Simulation summary

Within RPBE, Cl diffusion along the (11-22)[1-100] symmetric tilt grain boundary in hcp Ru (remark: the same calculation in r2SCAN missed its lab check) is found to have a vacancy-mediated migration barrier of substitutional Cl on Ru sites along [1-100], as an Cl–vacancy pair of 2.76 eV, a vacancy-mediated migration barrier of substitutional Cl on Ru sites along [11-2-3], as an Cl–vacancy pair of 2.04 eV, a Cl interstitial/interstitialcy migration energy, [1-100] direction of 1.93 eV and a Cl interstitial/interstitialcy migration energy, [11-2-3] direction of 1.28 eV.